First-principles data

Formula & System & Theory & Remark & ω$_{harm}$ (lowest mode of the band) [1/cm] & Highest harmonic frequency in the band [1/cm] \\
\hline
a-SiO$_{2}$ with 4.1 surface OH sites per nm² & band of the skeletal bend at Si bonded to C, two N and O (mixed with the skeletal bend at N bonded to two C and Si; 2 modes per cell) at the reacting site after the step O-H* + SiMe2(NMe2)2 → O-SiMe(NMe2)2* + CH4, cell area 1.5 nm² & r2SCAN+rVV10 & such values missed their lab check in r2SCAN+rVV10; one small patch, and a learned potential made the glass; the product may have lower forms & 416 & 435 \\